Simulation summary

| formula | space group | method | result |
|---|---|---|---|
| Rh6In2C | P4/mmm | r2SCAN | average Bader charge of Rh -0.16 e; average Bader charge of In 0.83 e; average Bader charge of C -0.70 e |
| Ti4Nb2C3P3 | C2/c | r2SCAN | average Bader charge of Ti 1.63 e; average Bader charge of Nb 1.60 e; average Bader charge of C -1.92 e; average Bader charge of P -1.32 e |